Crystal, Case, Method, Remark, Result
the 180° domain wall on (110) in polar orthorhombic (Pca21) ZrO2, with the tetragonal pattern reversed and the polar layers shifted by half a cell, DFT (r2SCAN), not checked against measurements, "domain-wall energy 535.8 mJ/m²; E_b for whole-wall migration by one step, oxygen staying within its cation tetrahedron 232.7 mJ/m²; ΔP across the wall (O staying in its cation tetrahedron) 103.1 μC/cm2"
"180° polarization domain wall on the (010) plane of orthorhombic HfO2 (space group No. 29, Pca2_1)", "tetragonal distortion pattern preserved, polar layers aligned, strain perpendicular to the polar axis of +3% along a and 0% along b", DFT (r2SCAN), not checked against measurements, "domain-wall energy 278.5 mJ/m²; E_b for whole-wall migration by one step, oxygen staying within its cation tetrahedron 125.8 mJ/m²; ΔP across the wall (O staying in its cation tetrahedron) 87.3 μC/cm2"
"180° polarization domain wall on the (100) plane of orthorhombic Hf0.5Zr0.5O2 (space group No. 29, Pca2_1)", "with the tetragonal pattern kept and the polar layers in register, cations ordered in planes that alternate along c", r2SCAN+rVV10, not checked against measurements; the cell's two walls differ, "domain-wall energy 251.6 mJ/m²; wall-migration energy barrier for a single step of the entire wall, with O moving across the cation plane 931.1 mJ/m²"